Simulation summary

compound	system	method	remark	quadrupole coupling C_Q of ⁶⁷Zn [MHz]
low-density a-InGaZnO4 model with ρ = 4.75 g·cm⁻³	Zn atom (bonded to 4 O; 1.94 Å from the defect) at an O vacancy (charge +2; the missing O was bonded to 1 In, 1 Ga and 1 Zn; nearest metals Zn at 1.9 Å, In at 2.2 Å, Ga at 2.5 Å, Ga at 3.2 Å and Ga at 3.3 Å)	LAK on r²SCAN geometries	such values missed their lab check; a learned potential made the glass	23.5